First-principles data

formula, space group, system, functional, remark, result
Cu7Zn2, P-62m, "(10-10) surface, film thickness 18.0 Å", DFT (LDA), doubtful, "near-Fermi-level density of states (DOS, window half-width ≈ 0.2 eV) 0.368 states/eV per atom"
Sb2S3, -, "neutral S vacancy (site 2 of 3) in a sheet, 30-atom cell, S-rich", hybrid DFT (HSE06), doubtful: it includes the strain energy of another functional's geometry, formation energy 0.9 eV
CsTlBr4, P2_12_12_1, -, DFT (r2SCAN), -, a 7.007 Å; unit-cell edge length b 7.637 Å; lattice parameter c 17.98 Å
MnFePt3Ni3, P-4m2, "Li_Mn, 1-in-4 replacement", DFT (r2SCAN), -, ΔE_sub 0.5 eV
Be3ZnCd2Se3Te3, P31m, -, DFT (PBEsol), -, bulk modulus K 57 GPa
Y6Co2Zn, Immm, "Hf_Y (13-fold site), 1-in-24 replacement", SG4, doubtful: it includes the strain energy of another functional's geometry, ΔE_sub 0.2 eV
ZrTa2NbN4, P4mm, "(110) surface, film thickness 4.4 Å", DFT (r2SCAN), -, "near-Fermi-level density of states (DOS, window half-width ≈ 0.2 eV) 0.511 states/eV per atom"
Mg6Pt5Ag, P2/m, "(001) surface, film thickness 6.8 Å", hybrid DFT (HSE06), doubtful: it includes the strain energy of another functional's geometry, E_surf 1.2 J m⁻²
K3Mn2O8, R-3m, "neutral O vacancy (5-fold site), 26-atom cell", PBEsol+DMFT, -, largest screened d-shell local moment in the paramagnetic phase 1.696 μB; maximum short-time (τ = 0) d-shell moment 2.247 μB
Cd2Zn2SeTe3, P-4m2, -, r²SCAN+D4, -, calculated largest eigenvalue gap in the neighborhood of the Fermi level 1.278 eV; calculated electronic gap between occupied and empty levels 1.278 eV
LaAu2ZnAl, I-4m2, -, hybrid DFT (HSE06), doubtful: it includes the strain energy of another functional's geometry, formation energy from the elements -0.7 eV per atom
BeCd4Te5, I-4, "Zn substituting for Cd, 1 in 12", DFT (r2SCAN), -, a 9.999 Å; lattice parameter c 6.358 Å; average distance from the dopant site to its 4 nearest neighbors 2.675 Å; relative change in volume per atom -1.357 %
AgNi2GaF8, Cmmm, "Ag_Ni^0, simulation box of 24 atoms", rMS-RPBEl, -, net magnetic moment of the simulation cell (spin only) 4.999 μB; maximum atom-resolved spin moment 1.756 μB
MoRu2Ni2, I4mm, "(110) surface, film thickness 5.5 Å", r²SCAN+rVV10, -, calculated band gap Eg 0.0 eV
YAsO, Cm, "Cl_O, 1-in-10 replacement", DFT (PBEsol), -, ΔE_sub 3.9 eV
NiAu2Sn4, C2/m, -, PET-OMat-S (machine-learned potential), -, Voigt–Reuss–Hill shear modulus 20.92 GPa; Young's modulus E in the Hill approximation 57.27 GPa; Hill-averaged Poisson ratio 0.369; aggregate compressional wave velocity VP 3.211 km s⁻¹; vt (polycrystal) 1.463 km s⁻¹; θD^el 173.9 K